Computed values

TiGeO3 (space group R-3) by r2SCAN meta-GGA => vertical energy gap from the conduction band edge to the next band up 0.44 eV, smallest separation ΔE_min to the next band for near-edge hole states 2.01 eV, m_h* along the lightest direction 0.53 m₀, effective hole mass m_h* along the direction of largest mass 0.91 m₀, depth of the highest opposite-spin valence state below the valence band maximum 0.00 eV, energy separation between the highest and second-highest valence bands at the VBM k-point 2.28 eV
LiNbF₆ (space group No. 148) by r²SCAN+rVV10 => vertical energy gap from the conduction band edge to the next band up 0.07 eV, smallest separation ΔE_min to the next band for near-edge hole states 0.00 eV, m_h* along the lightest direction 13.96 m₀, effective hole mass m_h* along the direction of largest mass 16.97 m₀, depth of the highest opposite-spin valence state below the valence band maximum 0.00 eV, energy separation between the highest and second-highest valence bands at the VBM k-point 0.05 eV
Sr₃B₂S₆ (space group No. 15) by r2SCAN meta-GGA => vertical energy gap from the conduction band edge to the next band up 0.08 eV, smallest separation ΔE_min to the next band for near-edge hole states 0.04 eV, m_h* along the lightest direction 0.76 m₀, depth of the highest opposite-spin valence state below the valence band maximum 0.00 eV, energy separation between the highest and second-highest valence bands at the VBM k-point 0.31 eV
Zn2SnO4 (space group P4122) by r²SCAN+rVV10 => vertical energy gap from the conduction band edge to the next band up 3.19 eV, smallest separation ΔE_min to the next band for near-edge hole states 0.00 eV, m_h* along the lightest direction 2.65 m₀, effective hole mass m_h* along the direction of largest mass 7.74 m₀, depth of the highest opposite-spin valence state below the valence band maximum 0.00 eV, energy separation between the highest and second-highest valence bands at the VBM k-point 0.00 eV
Bi₂WO₆ (space group No. 12) by r²SCAN+rVV10 => vertical energy gap from the conduction band edge to the next band up 0.19 eV, smallest separation ΔE_min to the next band for near-edge hole states 0.01 eV, m_h* along the lightest direction 1.07 m₀, effective hole mass m_h* along the direction of largest mass 30.35 m₀, depth of the highest opposite-spin valence state below the valence band maximum 0.00 eV, energy separation between the highest and second-highest valence bands at the VBM k-point 0.17 eV
monoclinic CoAs₂ by r²SCAN+rVV10 => vertical energy gap from the conduction band edge to the next band up 1.06 eV, smallest separation ΔE_min to the next band for near-edge hole states 0.45 eV, m_h* along the lightest direction 0.36 m₀, effective hole mass m_h* along the direction of largest mass 1.04 m₀, depth of the highest opposite-spin valence state below the valence band maximum 0.00 eV, energy separation between the highest and second-highest valence bands at the VBM k-point 0.92 eV
BiO₂ (space group No. 15) by r2SCAN meta-GGA => vertical energy gap from the conduction band edge to the next band up 1.84 eV, smallest separation ΔE_min to the next band for near-edge hole states 0.06 eV, m_h* along the lightest direction 1.68 m₀, effective hole mass m_h* along the direction of largest mass 5.32 m₀, depth of the highest opposite-spin valence state below the valence band maximum 0.00 eV, energy separation between the highest and second-highest valence bands at the VBM k-point 0.51 eV
Cu2ZnSiS4 (space group Pmn21) by r2SCAN meta-GGA => vertical energy gap from the conduction band edge to the next band up 0.48 eV, smallest separation ΔE_min to the next band for near-edge hole states 0.11 eV, m_h* along the lightest direction 0.56 m₀, effective hole mass m_h* along the direction of largest mass 3.02 m₀, depth of the highest opposite-spin valence state below the valence band maximum 0.00 eV, energy separation between the highest and second-highest valence bands at the VBM k-point 0.16 eV
CdZn₂O₃ (space group No. 9) by r²SCAN+rVV10 => vertical energy gap from the conduction band edge to the next band up 4.71 eV, smallest separation ΔE_min to the next band for near-edge hole states 0.00 eV, m_h* along the lightest direction 1.31 m₀, effective hole mass m_h* along the direction of largest mass 2.14 m₀, depth of the highest opposite-spin valence state below the valence band maximum 0.00 eV, energy separation between the highest and second-highest valence bands at the VBM k-point 0.02 eV
TbAgSe₂ (space group No. 109) by r2SCAN meta-GGA => vertical energy gap from the conduction band edge to the next band up 0.23 eV, smallest separation ΔE_min to the next band for near-edge hole states 0.00 eV, m_h* along the lightest direction 0.34 m₀, effective hole mass m_h* along the direction of largest mass 4.30 m₀, depth of the highest opposite-spin valence state below the valence band maximum 0.00 eV, energy separation between the highest and second-highest valence bands at the VBM k-point 0.00 eV
ordered Mg₀.₇₅Zn₀.₂₅S (space group No. 215) by r2SCAN meta-GGA => vertical energy gap from the conduction band edge to the next band up 0.58 eV, smallest separation ΔE_min to the next band for near-edge hole states 0.00 eV, m_h* along the lightest direction 1.37 m₀, effective hole mass m_h* along the direction of largest mass 1.37 m₀, depth of the highest opposite-spin valence state below the valence band maximum 0.00 eV, energy separation between the highest and second-highest valence bands at the VBM k-point 0.00 eV
cristobalite-type BAsO₄ (space group No. 82) by r²SCAN+rVV10 => vertical energy gap from the conduction band edge to the next band up 2.98 eV, smallest separation ΔE_min to the next band for near-edge hole states 0.00 eV, m_h* along the lightest direction 2.52 m₀, effective hole mass m_h* along the direction of largest mass 3.39 m₀, depth of the highest opposite-spin valence state below the valence band maximum 0.00 eV, energy separation between the highest and second-highest valence bands at the VBM k-point 0.30 eV
AgMo₂SbO₈ (space group No. 12) by r²SCAN+rVV10 => vertical energy gap from the conduction band edge to the next band up 0.24 eV, smallest separation ΔE_min to the next band for near-edge hole states 0.34 eV, m_h* along the lightest direction 0.95 m₀, effective hole mass m_h* along the direction of largest mass 4.28 m₀, depth of the highest opposite-spin valence state below the valence band maximum 0.00 eV, energy separation between the highest and second-highest valence bands at the VBM k-point 0.41 eV
CaIrO3-type Al₂O₃ (space group No. 63) by r²SCAN+rVV10 => vertical energy gap from the conduction band edge to the next band up 2.15 eV, smallest separation ΔE_min to the next band for near-edge hole states 0.66 eV, m_h* along the lightest direction 0.48 m₀, effective hole mass m_h* along the direction of largest mass 5.83 m₀, depth of the highest opposite-spin valence state below the valence band maximum 0.00 eV, energy separation between the highest and second-highest valence bands at the VBM k-point 0.82 eV
CdS (space group No. 186) by r²SCAN+rVV10 => vertical energy gap from the conduction band edge to the next band up 0.78 eV, smallest separation ΔE_min to the next band for near-edge hole states 0.00 eV, m_h* along the lightest direction 1.20 m₀, effective hole mass m_h* along the direction of largest mass 1.33 m₀, depth of the highest opposite-spin valence state below the valence band maximum 0.00 eV, energy separation between the highest and second-highest valence bands at the VBM k-point 0.00 eV; vs experimental value: CdS (phase not stated): hole mass 0.8 m_e (weighted average)
ordered In₀.₅Ga₀.₅AlO₃ (space group No. 15) by r2SCAN meta-GGA => vertical energy gap from the conduction band edge to the next band up 2.81 eV, smallest separation ΔE_min to the next band for near-edge hole states 0.39 eV, m_h* along the lightest direction 1.05 m₀, effective hole mass m_h* along the direction of largest mass 19.49 m₀, depth of the highest opposite-spin valence state below the valence band maximum 0.00 eV, energy separation between the highest and second-highest valence bands at the VBM k-point 0.63 eV
Ba₃SiO₅ (space group No. 140) by r2SCAN meta-GGA => vertical energy gap from the conduction band edge to the next band up 0.75 eV, smallest separation ΔE_min to the next band for near-edge hole states 0.00 eV, m_h* along the lightest direction 0.92 m₀, depth of the highest opposite-spin valence state below the valence band maximum 0.00 eV, energy separation between the highest and second-highest valence bands at the VBM k-point 0.00 eV
stannite CuZn2InS4 (space group I-42m) by r2SCAN meta-GGA => vertical energy gap from the conduction band edge to the next band up 1.57 eV, smallest separation ΔE_min to the next band for near-edge hole states 0.00 eV, m_h* along the lightest direction 0.99 m₀, effective hole mass m_h* along the direction of largest mass 1.26 m₀, depth of the highest opposite-spin valence state below the valence band maximum 0.00 eV, energy separation between the highest and second-highest valence bands at the VBM k-point 0.00 eV
BiGeTe3 (space group R-3) by r²SCAN+rVV10 => vertical energy gap from the conduction band edge to the next band up 0.96 eV, smallest separation ΔE_min to the next band for near-edge hole states 0.72 eV, m_h* along the lightest direction 0.37 m₀, effective hole mass m_h* along the direction of largest mass 0.72 m₀, depth of the highest opposite-spin valence state below the valence band maximum 0.00 eV, energy separation between the highest and second-highest valence bands at the VBM k-point 0.83 eV
SrZn2As2 (space group P-3m1) by r²SCAN+rVV10 => vertical energy gap from the conduction band edge to the next band up 0.60 eV, smallest separation ΔE_min to the next band for near-edge hole states 0.00 eV, m_h* along the lightest direction 0.27 m₀, effective hole mass m_h* along the direction of largest mass 0.61 m₀, depth of the highest opposite-spin valence state below the valence band maximum 0.00 eV, energy separation between the highest and second-highest valence bands at the VBM k-point 0.00 eV
Ba₂HgO₂Cl₂ (space group No. 12) by r2SCAN meta-GGA => vertical energy gap from the conduction band edge to the next band up 1.26 eV, smallest separation ΔE_min to the next band for near-edge hole states 0.00 eV, m_h* along the lightest direction 2.10 m₀, effective hole mass m_h* along the direction of largest mass 28.77 m₀, depth of the highest opposite-spin valence state below the valence band maximum 0.00 eV, energy separation between the highest and second-highest valence bands at the VBM k-point 0.08 eV
Ag₂GeO₃ (space group No. 19) by r2SCAN meta-GGA => vertical energy gap from the conduction band edge to the next band up 2.18 eV, smallest separation ΔE_min to the next band for near-edge hole states 0.02 eV, m_h* along the lightest direction 1.26 m₀, effective hole mass m_h* along the direction of largest mass 3.16 m₀, depth of the highest opposite-spin valence state below the valence band maximum 0.00 eV, energy separation between the highest and second-highest valence bands at the VBM k-point 0.22 eV
SrTeO₄ (space group No. 60) by r²SCAN+rVV10 => vertical energy gap from the conduction band edge to the next band up 0.78 eV, smallest separation ΔE_min to the next band for near-edge hole states 0.00 eV, m_h* along the lightest direction 1.68 m₀, effective hole mass m_h* along the direction of largest mass 22.07 m₀, depth of the highest opposite-spin valence state below the valence band maximum 0.00 eV, energy separation between the highest and second-highest valence bands at the VBM k-point 0.01 eV
CsGdHgTe₃ (space group No. 63) by r²SCAN+rVV10 => vertical energy gap from the conduction band edge to the next band up 0.34 eV, smallest separation ΔE_min to the next band for near-edge hole states 0.11 eV, m_h* along the lightest direction 0.19 m₀, effective hole mass m_h* along the direction of largest mass 2.26 m₀, depth of the highest opposite-spin valence state below the valence band maximum 0.00 eV, energy separation between the highest and second-highest valence bands at the VBM k-point 0.17 eV